DFT results

Formula  Case  Method  Remark  Result
C2H5 on Cp-precovered Mo(110) (2.3 Cp/nm²)  supercell area of 1.75 nm²  rev-vdW-DF2  -  shortest bond from adsorbate C to surface Mo 2.26 Å; shortest bond from adsorbate H to surface Mo 2.08 Å; longest C-H bond length within the adsorbate 1.16 Å; C-C bond length within the adsorbate 1.52 Å
amorphous In-Zn mixed oxide with a molar In-to-Zn ratio of 1:5  Zn atom (neighbours O at 1.94, 1.97 and 2.01 Å; H at 1.63 Å; nearest metal Zn at 2.86 Å; 1.63 Å from the defect) at an O vacancy holding two H (charge 0; as two H on metals; the missing O was bonded to 2 In and 2 Zn; nearest metals Zn at 2.1 Å, Zn at 2.1 Å, In at 2.2 Å, In at 2.8 Å and Zn at 3.2 Å)  r²SCAN ΔSCF  not checked against measurements; a learned potential made the glass  core-level Zn 2p binding-energy shift (relative to its element's mean in the defect-free film) 0.03 eV